First-principles data

With DFT (r2SCAN), we obtain for Ni substituting for Pd (site 2 of 2) in YPd4P2 in C2/m (1 in 16) a unit cell dimension a of 4.080 Å, a b of 13.04 Å, a cell length c of 4.157 Å, a mean dopant-site bond length (CN = 2) of 2.220 Å and a change in average atomic volume of -1.087 %.
Calculations on Ag-site Au (AuAg) in rhombohedral AgTlO2 in R-3m (25% Au-doped) with DFT (r2SCAN) yield an electronic density of states near the Fermi level (within about 0.4 eV) of 0.232 states/eV per atom.
With r²SCAN+D3(BJ)-ATM, we obtain for Sr-site Na (NaSr) (site 1 of 2) in rhombohedral Sr2CuGa in R3m (on 1 of 14 sublattice sites) an electronic density of states near the Fermi level (within about 0.4 eV) of 0.726 states/eV per atom.
Calculations on orthorhombic Fr4RbBr5(010) in Immm (d_slab = 10.9 Å) with DFT (PBEsol) yield an E_vac − E_VBM of 5.62 eV.